{"compound": "orthorhombic FePt6", "space_group": "Immm", "method": "GGA-PBEsol", "net spin moment [μ_B/atom]": 0.6}
{"compound": "trigonal Ba3Au2Zn2P4", "space_group": "P-3m1", "system": "substitutional silver on the zinc site, on 1 of 8 sublattice sites", "method": "HSE", "mean density of states in a window of roughly ±0.4 eV centred on EF [states/eV per atom]": 0.055}
{"compound": "rhombohedral KNaCa2Br6", "space_group": "R3", "method": "GGA-PBEsol", "atomic volume [A^3/atom]": 32}
{"compound": "6H-BaFeO3", "space_group": "P63/mmc", "system": "neutral Ba vacancy (site 1 of 2), 30-atom cell", "method": "r²SCAN", "total magnetic moment per cell [μB]": 22, "largest on-site spin moment [μB]": 3.794}
{"compound": "La2Pd2O5", "space_group": "P42/m", "system": "(110) surface, 9.4 Å film", "method": "r²SCAN", "computed minimum direct band gap [eV]": 1.144}
{"compound": "NaBaAgSnSe4", "space_group": "I-4", "system": "(100) surface, 7.4 Å film", "method": "mBEEF", "ionization potential (IP) [eV]": 5.8}
{"compound": "tetragonal Ta2VFe(110) surface", "space_group": "P4/mmm", "system": "8.7 Å slab", "method": "GGA-PBEsol", "net spin moment [μ_B/atom]": 0.2}
{"compound": "CoPS", "space_group": "Pca21", "system": "Fe substituting for Co, 1 in 8", "method": "GGA-PBEsol", "total magnetic moment per cell [μB]": 1, "largest on-site spin moment [μB]": 0.844}